DFT results

SnPb5Se3TeS2 (#8)
functional: HSE06
calculated band gap: 0.56 eV

MgCd2Te3 (#9), +1% strain applied along the [010] axis
functional: HSE06
calculated band gap: 2.05 eV

GaAl3P2Sb2 (#38)
functional: DD-RSH-CAM
calculated band gap: 1.13 eV

CsSrBi (P4/nmm), at 3 GPa
functional: PBEsol
calculated band gap: 1.08 eV